Calculated properties

- Ti2Y2O5Te2 in I4/mmm, #139: r²SCAN+rVV10 (remark: without LO-TO splitting) ω_max(Γ) 747 1/cm
- Sr2AuO3 in Immm: r2SCAN meta-GGA (remark: has imaginary modes; without LO-TO splitting) ω_max(Γ) 538 1/cm
- Z-phase NbCrN: r2SCAN meta-GGA (remark: without LO-TO splitting) ω_max(Γ) 569 1/cm
- IrMg3 in P6_3/mmc, #194: r2SCAN meta-GGA (remark: has imaginary modes; without LO-TO splitting) ω_max(Γ) 340 1/cm
- D-type erbium pyrosilicate: r2SCAN meta-GGA (remark: without LO-TO splitting) ω_max(Γ) 1138 1/cm
- YAu2Si2 in I4/mmm: r2SCAN meta-GGA (remark: without LO-TO splitting) ω_max(Γ) 481 1/cm
- spinel Cr4InAgS8: r2SCAN meta-GGA (remark: without LO-TO splitting) ω_max(Γ) 384 1/cm
- NaKSe in Pnma, #62: r²SCAN+rVV10 (remark: without LO-TO splitting) ω_max(Γ) 197 1/cm
- Tb2BaS4 in Pnma, #62: r²SCAN+rVV10 (remark: without LO-TO splitting) ω_max(Γ) 330 1/cm
- NbTaMnO6 in P4_2nm, #102: r²SCAN+U (remark: has imaginary modes; without LO-TO splitting) ω_max(Γ) 867 1/cm
- Pt3MnO6 in Cmmm, #65: r²SCAN+U (remark: without LO-TO splitting) ω_max(Γ) 714 1/cm
- Fe2MoB4 in Immm, #71: r2SCAN meta-GGA (remark: without LO-TO splitting) ω_max(Γ) 825 1/cm